DFT results

Q: What does HSE give for triclinic Fe₂H₂Br₇ [P1]?
A: The calculated band-gap energy is 2.40 eV.

Task: estimate the r²SCAN result for MgZrPd2Ga2 [P-3m1].
Answer: small-sphere absorption in water over the 400–700 nm range 17 μm²/μm³ and small-sphere absorption in water over the 700–1350 nm range 8.4 μm²/μm³

Task: estimate the HSE result for orthorhombic francium copper chloride (FrCuCl₂) [Cmcm].
Answer: calculated direct band gap 3.59 eV, calculated band gap including spin-orbit coupling 3.56 eV and calculated spin-orbit-corrected direct band-gap energy 3.56 eV

Q: What does r2SCAN+U give for monoclinic strontium iron fluoride (SrFeF₅) [Cm]?
A: The E_above_hull is 51 meV atom⁻¹ and the mass per unit volume is 3.81 g/cc.

Q: What does r2SCAN+rVV10 give for C32H34N4O6 [P-1]?
A: The n(N 2p) per atom summed over filled states is 3.4 and the occupied N 2p band centre relative to the VBM is -4.20 eV.

Q: What does r²SCAN give for MgHfB4 [Immm]?
A: The mean atoms-in-molecules (AIM) charge on Mg is 1.68 e, the mean atoms-in-molecules (AIM) charge on Hf is 1.74 e and the mean atoms-in-molecules (AIM) charge on B is -0.85 e.

Task: estimate the r²SCAN result for orthorhombic Mg-Ga-Al compound Mg₃Ga₄Al [Pmma].
Answer: C11 80.1 GPa, C12 46.4 GPa, C13 41.9 GPa, C22 72.0 GPa, C23 48.7 GPa and C33 83.1 GPa

Q: What does r²SCAN give for orthorhombic V-Ni-Pt compound V₂NiPt₆ [Fmmm]?
A: The mean Bader basin volume V_Bader of V is 8.8 Å3, the mean Bader basin volume V_Bader of Ni is 10.3 Å3 and the mean Bader basin volume V_Bader of Pt is 16.8 Å3.

Q: What does r²SCAN give for orthorhombic dysprosium iron silicide (DyFe₄Si₂) [Pnnm]?
A: The formation energy from the elements is -0.40 eV per atom.

Task: estimate the r2SCAN+U result for CoSnTeO6 [P-31c].
Answer: largest spin magnetic moment in an atom-centered sphere 2.68 μ_B, average spin splitting within 1 eV below the valence band maximum 0.013 eV, average spin splitting within 1 eV above the conduction band minimum 0.003 eV and energy difference E_non-AM − EAM between the most stable non-altermagnetic and altermagnetic orders 1.6 meV per magnetic atom

Q: What does r²SCAN give for orthorhombic calcium lanthanum silicide (Ca₂LaSi₄) [Immm]?
A: The color coordinate L* is 65, the a* coordinate in CIELAB color space is 6, the b* coordinate in CIELAB colour space is -7 and the C* value in CIELAB color space is 9.

Task: estimate the r2SCAN+U result for tetragonal potassium copper magnesium fluoride (K₄CuMg₃F₁₂) [I4/mmm].
Answer: calculated band-gap energy 2.86 eV

Task: estimate the r²SCAN result for monoclinic EuMnOTe₂ [C2/m].
Answer: atomic volume 22.5 Å3/atom

Q: What does r2SCAN+rVV10 give for SrAl2Se4 [Cccm]?
A: The electron effective mass m* is 0.58 m₀.

Q: What does r2SCAN+U shifted to the HSE06 gap give for rhombohedral Ba₄CaMn₂MoO₁₂ [R3m]?
A: The ordinary refractive index at 589 nm is 2.18 and the real part of the refractive index for E ∥ c at 589 nm is 2.26.

Q: What does r2SCAN+rVV10 give for monoclinic FrCaPS₄ [P2₁/m]?
A: The atomic volume is 27.3 Å3/atom.

Q: What does r2SCAN+rVV10 give for tetragonal sodium gallium aluminum telluride (Na₂GaAlTe₄) [I4̄]?
A: The electric field gradient (EFG) Vzz at gallium nuclei is 2.66 ×10²¹ V/m², the (Vxx − Vyy)/Vzz at the Ga site is 0.00, the absolute value of eQV_zz/h at the gallium nucleus is 11.0 MHz, the highest Ga NQR frequency is 5.50 MHz, the electric field gradient (EFG) Vzz at aluminum nuclei is 1.28 ×10²¹ V/m² and the (Vxx − Vyy)/Vzz at the Al site is 0.00.

Q: What does r2SCAN+U give for rhombohedral mercury manganese fluoride (HgMnF₆) [R3̄]?
A: The electron DOS mass mde is 2.8 m₀, the electron effective density of states (Nc) at 300 K is 1.1e+20 per cm³, the separation between the lowest conduction band and the next one of the same spin is 0.62 eV, the exchange splitting between the conduction band minima of the two spin channels is 0.57 eV, the hole mass is 6.0 m₀ and the mdh* is 9.1 m₀.

Q: What does r2SCAN+rVV10 give for C2N3S3 [P21/c]?
A: The calculated direct band gap is 0.76 eV.

Task: estimate the r²SCAN result for tetragonal potassium gold carbide (KAuC₂) [P4/mmm].
Answer: mean Bader basin volume V_Bader of K 22.2 Å3, mean Bader basin volume V_Bader of Au 38.2 Å3 and mean Bader basin volume V_Bader of C 16.0 Å3

Q: What does r²SCAN give for tetragonal Nb-Mo compound Nb₃Mo [P4/mmm]?
A: The Nb–Mo nearest-neighbor distance is 2.82 Å and the nearest-neighbour spacing d(Nb–Nb) is 2.82 Å.

Q: What does HSE give for trigonal rubidium strontium calcium chloride (Rb₃Sr₂CaCl₉) [P3̄m1]?
A: The calculated band-gap energy is 6.11 eV.

Task: estimate the r²SCAN result for tetragonal Hf₂NiPdCu₂In₂ [P4̄m2].
Answer: Hf–Cu nearest-neighbor distance 2.72 Å, Hf–Ni nearest-neighbor distance 2.72 Å, Cu–In nearest-neighbor distance 2.74 Å, Ni–In nearest-neighbor distance 2.74 Å and Pd–In nearest-neighbor distance 2.78 Å

Q: What does r²SCAN give for trigonal tantalum gallium carbide (Ta₁₀Ga₆C) [P3̄1m] (remark: metallic, and in good metals electrons carry most of the heat)?
A: The K/μ is 1.77, the compressional wave velocity is 5.10 km/s, the shear wave velocity is 2.90 km/s, the Debye velocity is 3.22 km/s, the Debye characteristic temperature is 382 K and the κph,min is 0.96 W/mK.

Q: What does r2SCAN+rVV10 give for orthorhombic GaGeI₃ [Cmcm]?
A: The atomic volume is 33.6 Å3/atom.

Q: What does r²SCAN give for monoclinic sodium uranium titanium sulfide (Na₃UTi₂S₆) [C2/m]?
A: The DOS(EF) (with SOC) is 0.35 per eV per atom.

Q: What does r2SCAN+rVV10 give for NaSn3SbTe5 [R3m]?
A: The n(Sn 5s) per atom summed over filled states is 1.9, the occupied Sn 5s band centre relative to the VBM is -6.37 eV, the n(Sn 5p) per atom summed over filled states is 2.0, the n(Sb 5s) per atom summed over filled states is 1.9, the occupied Sb 5s band centre relative to the VBM is -9.21 eV and the n(Sb 5p) per atom summed over filled states is 2.7.

Q: What does r2SCAN+rVV10 give for triclinic ruthenium tungsten telluride (RuW₂Te₄) [P1]?
A: The n(Ru 4d) per atom summed over filled states is 7.3, the occupied Ru 4d band centre relative to the VBM is -3.19 eV, the n(W 5d) per atom summed over filled states is 5.1, the occupied W 5d band centre relative to the VBM is -2.85 eV, the n(Te 5s) per atom summed over filled states is 1.8 and the occupied Te 5s band centre relative to the VBM is -11.63 eV.

Task: estimate the r²SCAN result for monoclinic Sr-Ag-In compound SrAg₃In [Cm].
Answer: plasma frequency 4.38 eV, vF,rms 6.79 ×10⁵ m/s, ρ0λ product 19.4 ×10⁻¹⁶ Ω m², min. plasma freq. 3.59 eV, maximum plasma frequency 5.14 eV and ρλ along the most favorable axis 14.1 ×10⁻¹⁶ Ω m²

Task: estimate the r2SCAN+rVV10 shifted to the HSE06 gap result for trigonal indium gallium zirconium bromide (InGaZrBr₆) [P3̄1c].
Answer: calculated energy difference ΔE (absorption onset minus band gap) 0.09 eV, threshold energy for direct absorption of 10 per micrometer 2.51 eV, linear absorption coefficient (direct transitions, 589 nm) 0.00 per μm and maximum theoretical PV efficiency for a 0.5-micrometer-thick absorber (direct absorption only) 14.6 %

Q: What does r²SCAN give for Cu3Ir4O12 [Im-3]?
A: The formation energy from the elements is -0.79 eV per atom.

Task: estimate the r²SCAN result for Mg3AgIn2 [P4/mmm].
Answer: Mg–Ag nearest-neighbor distance 2.86 Å and Mg–In nearest-neighbor distance 3.12 Å